Computed values

formula, symmetry, functional, result
Cs2MgGeTe4, No. 15, hybrid DFT (HSE06), computed VBM–CBM gap 1.3 eV
HfTaNi intermetallic, No. 127, DFT (r2SCAN), volumetric mass density 14.08 g/cm^3; energy relative to competing phases 82 meV/atom; cohesive energy (E_coh) 6.58 eV per atom; DOS at EF 0.94 per eV per atom
BaNdNbVO6, No. 113, DFT (r2SCAN), heat of formation -3.1 eV per atom
pyrochlore La2Sn2O7, -, DFT (r2SCAN), maximum directional lattice thermal conductivity at room temperature from the Boltzmann transport equation with r2SCAN 7.41 W/(m K)